DFT results

We ran LAK on CoNiSnSi (space group P4mm) (remark: doubtful) and found that its density of states within about 0.2 eV of the Fermi energy is 0.505 states/eV per atom.
We ran DFT-r2SCAN on IrScSi3 (space group No. 107) and found that its density of states within about 0.2 eV of the Fermi energy is 0.280 states/eV per atom.
We ran DFT-PBE on NbW3 (space group P4/mmm) (+3% shear strain between [100] and [001]) and found that its density of states within about 0.2 eV of the Fermi energy is 0.385 states/eV per atom and its Fermi-surface average of v_F is 7.978 10⁵ m/s.
When Cu3Co (space group No. 47) ((001) biaxial strain, ε = +2%) is calculated with DFT-PBEsol, the density of states within about 0.2 eV of the Fermi energy is 0.905 states/eV per atom, the Fermi-surface average of v_F is 2.921 10⁵ m/s, the spin polarisation of the electronic states near the Fermi level is -64.51 %, the largest on-site spin moment is 1.486 μ_B and the mean in-plane stress (negative in compression) is 6.293 GPa.
We ran DFT (LDA) on Al8YRb (space group No. 12) (+1.5% equibiaxial strain in (010), other strain components zero) (remark: doubtful) and found that its density of states within about 0.2 eV of the Fermi energy is 0.287 states/eV per atom.
When SbTe (space group No. 194) (starting from the wurtzite structure) is calculated with DFT-PBEsol, the density of states within about 0.2 eV of the Fermi energy is 0.722 states/eV per atom, the Fermi-surface average of v_F is 5.154 10⁵ m/s and the relative energy vs. the P-3m1 polymorph is 332.9 meV per atom.
When La (space group No. 225) (at 8 gigapascals) is calculated with DFT-PBE, the density of states within about 0.2 eV of the Fermi energy is 1.615 states/eV per atom and the Fermi-surface average of v_F is 5.361 10⁵ m/s.
We ran DFT (LDA) on TaC (space group No. 187) (with the lattice vectors of TaN) and found that its density of states within about 0.2 eV of the Fermi energy is 0.685 states/eV per atom and its Fermi-surface average of v_F is 4.309 10⁵ m/s.